DFT results

Crystal; Case; Theory; Remark; Result
free-standing HfO₂ slab (parent phase: polar orthorhombic Pca21, orientation: (011), cation layers: 8); polar axis along c, each face with 1 × (2 N substituted for 3 O) per 37 Å² surface cell; HSE06 on r2SCAN+rVV10 geometries; "this method missed its lab check; the k-mesh can miss a band edge"; ionisation energy (from the bulk band edge, polarization's positive face) 7.17 eV
freestanding ZrO₂ membrane with (001) faces and 6 cation layers, derived from the tetragonal P42/nmc polymorph; reference cell for hkl: 3.6 × 3.6 × 5.2 Å, adsorbate loading per face: 1 NH₃ per 26 Å²; r2SCAN+rVV10; "not checked against measurements; the film left that phase as it relaxed, and what it became depends on the search; sensitive to the arrangement of H; the k-mesh can miss a band edge"; "ionisation energy (mean of both faces) 5.39 eV; electron affinity (mean of both faces) 0.87 eV; calculated band gap (counting any surface states) 4.52 eV"
free-standing Hf₀.₅Zr₀.₅O₂ slab (parent phase: polar orthorhombic Pca21, orientation: (001), cation layers: 6); polar axis along c, alternating Hf/Zr layers, uptake of 2 NH₃ per 26 Å² on each face, face polarity labels taken from the as-cut slab; HSE06 on r2SCAN+rVV10 geometries; "not checked against measurements; the film left that phase as it relaxed, and what it became depends on the search; sensitive to the arrangement of H; the k-mesh can miss a band edge"; "ionisation energy (polarization's positive face) 5.00 eV; ionisation energy (polarization's negative face) 5.01 eV"